Computed values

Formula & Symmetry & System & Functional & Remark & Result \\
\hline
AuNi$_{2}$Zn & I$\bar{4}$m2 & - & r2SCAN & - & density of states within about 0.2 eV of the Fermi level 1.029 states/eV per atom; mean Fermi velocity 2.466 10⁵ m/s; Drude plasma energy (mean over directions) 4.729 eV; Drude plasma energy (in the basal plane) 4.500 eV; Drude plasma energy (along c) 5.157 eV; resistivity times mean free path, ρλ (mean over directions) 9.475 10⁻¹⁶ Ω m² \\
NbRuNiCu & Pmmm & - & PBEsol & - & density of states within about 0.2 eV of the Fermi level 0.292 states/eV per atom; mean Fermi velocity 3.596 10⁵ m/s; shear modulus (Hill average) 105.1 GPa; Young's modulus (Hill average) 274.5 GPa; Drude plasma energy (mean over directions) 3.110 eV; resistivity times mean free path, ρλ (mean over directions) 26.93 10⁻¹⁶ Ω m² \\
WTaNb$_{2}$C$_{2}$ & P3m1 & - & r2SCAN+rVV10 & - & density of states within about 0.2 eV of the Fermi level 0.336 states/eV per atom \\
MoP & P-6m2 & +2% biaxial strain in the (11-20) plane, other dimensions held & PBEsol & - & density of states within about 0.2 eV of the Fermi level 0.408 states/eV per atom; mean Fermi velocity 6.017 10⁵ m/s; Drude plasma energy (mean over directions) 5.370 eV; resistivity times mean free path, ρλ (mean over directions) 11.32 10⁻¹⁶ Ω m²; energy relative to the unstrained cell 20.41 meV/atom; mean in-plane stress, positive in tension 11.05 GPa \\
TiCuAl$_{4}$ & Cmmm & - & LDA & - & density of states within about 0.2 eV of the Fermi level 0.525 states/eV per atom \\
RbNaCdF$_{6}$ & P312 & - & r2SCAN & doubtful: a missing or small moment may come from starting with too little spin, or none & density of states within about 0.2 eV of the Fermi level 1.218 states/eV per atom \\
PtTe & Cmcm & - & HSE06 & - & density of states within about 0.2 eV of the Fermi level 0.315 states/eV per atom; mean Fermi velocity 9.237 10⁵ m/s \\
NiCuTe & F$\bar{4}$3m & - & PBEsol & - & density of states within about 0.2 eV of the Fermi level 0.503 states/eV per atom; mean Fermi velocity 6.115 10⁵ m/s \\